Simulation summary

| formula | symmetry | system | theory | remark | result |
|---|---|---|---|---|---|
| In$_3$P$_2$As | C222 | - | LDA | - | formation energy -0.21 eV/atom |
| Ta$_2$PtPd | Cmmm | - | PET-OMat-S (machine-learned potential) | - | formation energy -0.48 eV/atom |
| AgCu | Pmma | - | HSE06 | doubtful: it includes the strain energy of another functional's geometry | formation energy 0.10 eV/atom |
| Ti2RuSi2 | C2/m | - | HSE06 | - | density of states within about 0.4 eV of the Fermi level 0.501 states/eV per atom |
| ZrTaW$_2$Si$_2$ | Fmm2 | - | AM05 | doubtful: it includes the strain energy of another functional's geometry | formation energy -0.44 eV/atom |
| Ra$_2$LaSbO$_6$ | R$\bar{3}$ | uniaxial strain ε = +0.75% along [11$\bar{2}$0] | PBEsol | - | lowest optical phonon at the zone centre (negative if imaginary) 21.53 cm⁻¹; mean electronic relative permittivity 4.476; long-wavelength refractive index (mean over directions) 2.116 |
| SrYAgSe$_3$ | Cmcm | - | r2SCAN | - | calculated band gap 1.78 eV |
| Cd2ZnSeTe2 | I-4m2 | - | PBEsol+D3 | - | lowest optical phonon at the zone centre (negative if imaginary) 35.70 cm⁻¹ |
| BAl4As4Sb | Imm2 | - | LDA | doubtful | mean electron effective mass 0.24 m_e |
| CaZr$_2$Ag$_2$ | I4/mmm | lattice parameters set to CaZr$_2$Pt$_2$ values | r2SCAN | - | resistivity times mean free path, ρλ (along c) 10.38 10⁻¹⁶ Ω m² |
| BaCa | Fd$\bar{3}$m | - | PBEsol | - | volume 47.8 Å³/atom |
| Hg2Pb2Te3Se | Fmm2 | - | r2SCAN | - | mean distance from Te to its 4 nearest neighbours 3.002 Å |
| carbon dioxide (CO$_2$) | C2 | - | PBEsol | - | calculated smallest direct gap 7.615 eV |
| Ti$_2$GeSi$_3$ | P4/mmm | lattice parameters set to W$_2$GeSi$_3$ values | SCAN | - | density of states within about 0.4 eV of the Fermi level 0.784 states/eV per atom |
| Cd$_4$ZnS$_5$ | I$\bar{4}$m2 | - | r2SCAN | - | calculated smallest direct gap 1.660 eV |
| InBiO$_4$ | Cmmm | (001) plane strained biaxially by -1.5% | PBEsol | - | energy relative to the unstrained cell 4.065 meV/atom; mean in-plane stress, positive in tension -3.276 GPa |